{"formula": "bismuth selenide bromide (BiSeBr)", "sg": "P63mc", "xc": "DFT-LDA", "volume [Å³ per atom]": 29.5}